Computed values

r2SCAN+rVV10 on r2SCAN geometries predicts that one impact of a neutral 25 eV Ar atom on β-Si3N4(0001) with 6.0 NH2 and 6.0 NH per nm² and a NH2-for-Cl exchange density of 6.0 nm⁻² (incident along the normal, on a line that passes 0.08 Å from H 0.7 Å above the top and 0.49 Å from N 0.1 Å below the top, slab at 0 K) (remark: not checked against measurements; one trajectory, not a mean) has a reaction energy for initial slab + free projectile → relaxed slab + outgoing species at rest of 2.03 eV.
PBEsol ΔSCF on r2SCAN+rVV10 geometries gives a C atom (in C2H6Al; bonded to 3 H and Al; C-Al 1.98 Å) of the adsorbed product of the step AlMe3 → AlMe2* + Me* on bare r-TiO2(110) (rutile phase) (coverage 0.87 per nm²) (remark: its lab check passed, but had no case like this; the product may have lower forms) a C 1s core ionization energy (relative to the vacuum level of the surface with no adsorbate, calibrated using one experimental peak) of 288.75 eV.